According to OFR2, Mo3NbSe7Te (P3m1, trigonal) has a density of states within about 0.4 eV of the Fermi energy of 0.291 states/eV per atom. At the TM level, AlC2Ti3 MAX phase (+4.5% shear, axes [1-100] and [0001]) shows a density of states within about 0.4 eV of the Fermi energy of 0.319 states/eV per atom. According to GGA-PBEsol, ZrTeSe (P1) (P1 order with 58% unlike pairs) has a density of states within about 0.4 eV of the Fermi energy of 0.275 states/eV per atom and an energy difference ΔE with respect to the Cm ordered configuration of -25.66 meV per atom. At the HSE level, Ag6Co3Cu6Ru (Pm, monoclinic) (uniaxial strain ε = +0.5% along [100]) shows a density of states within about 0.4 eV of the Fermi energy of 0.290 states/eV per atom, a spin polarization near E_F of -18.28 % and a largest single-site spin moment (m_max) of 2.310 Bohr magnetons. According to TASK, Si7Sn9 (P3m1, trigonal) ((0001)-plane biaxial strain: -1.5%) has a density of states within about 0.4 eV of the Fermi energy of 0.129 states/eV per atom. At the MS-B86bl level, Nb3Cr3C2N4 (P3m1) shows a density of states within about 0.4 eV of the Fermi energy of 0.410 states/eV per atom, a spin polarization near E_F of 26.04 % and a largest single-site spin moment (m_max) of 2.813 Bohr magnetons. At the r²SCAN level, Ni2AgPb (Fm-3m) shows a density of states within about 0.4 eV of the Fermi energy of 0.620 states/eV per atom, a polycrystalline shear modulus in the Voigt-Reuss-Hill approximation of 29.11 GPa, a Young's modulus (Voigt–Reuss–Hill average) of 81.42 GPa, an elastic constant C11 of 145.3 GPa, an elastic constant C12 of 127.9 GPa and an elastic constant C44 of 61.44 GPa. At the r²SCAN level, Ni5Ge (Cmme) (spins alternating (110) planes) shows a density of states within about 0.4 eV of the Fermi energy of 1.215 states/eV per atom, a largest single-site spin moment (m_max) of 0.348 Bohr magnetons and an E − E(FM start) of 8.90 meV per Ni atom. At the r²SCAN level, Al2HfTi2Zn2 (C2/m, monoclinic) (remark: doubtful: the average over energy may be far from the value at the Fermi level itself, and can even change the other way) shows a density of states within about 0.4 eV of the Fermi energy of 0.694 states/eV per atom. According to DFT-LDA, Al6NiTi (C2, monoclinic) (uniaxial strain ε = -2.4% along [100]) has a density of states within about 0.4 eV of the Fermi energy of 0.404 states/eV per atom. At the r²SCAN level, MgNi6ScTi4 (I4/mmm, tetragonal) (-2.4% [110] uniaxial strain, lateral dimensions fixed) shows a density of states within about 0.4 eV of the Fermi energy of 0.927 states/eV per atom, an energy relative to the unstrained structure of 5.606 meV per atom and a uniaxial stress σ (positive in tension) of -4.829 GPa. According to HSE, TaTiW2 (P42/mmc, tetragonal) has a density of states within about 0.4 eV of the Fermi energy of 0.952 states/eV per atom. According to r²SCAN, TaTi3V6W2 (R-3m, rhombohedral) (R-3m configuration, 50% heteroatomic pairs) has a density of states within about 0.4 eV of the Fermi energy of 1.520 states/eV per atom and an energy difference ΔE with respect to the R3m ordered configuration of 0.209 meV per atom. According to HSE, MnB2 (P6/mmm) (+1.2% uniaxial strain along [0001]) has a density of states within about 0.4 eV of the Fermi energy of 0.065 states/eV per atom and a largest single-site spin moment (m_max) of 3.297 Bohr magnetons. Measurements on unstrained MnB2 (P6/mmm) find an ordered moment of 2.6 μB (for Mn, 77 K). At the r²SCAN level, Sc6Bi2SbS3 (C2/m) shows a density of states within about 0.4 eV of the Fermi energy of 0.474 states/eV per atom. According to r²SCAN, AlIr6Mg5 (Immm, orthorhombic) has a density of states within about 0.4 eV of the Fermi energy of 0.645 states/eV per atom, a polycrystalline shear modulus in the Voigt-Reuss-Hill approximation of 85.97 GPa, a Young's modulus (Voigt–Reuss–Hill average) of 220.5 GPa, an isotropic Poisson ratio (VRH) of 0.283, a polycrystalline longitudinal elastic wave velocity v_l of 4.776 km s⁻¹ and a polycrystalline shear wave velocity of 2.629 km s⁻¹.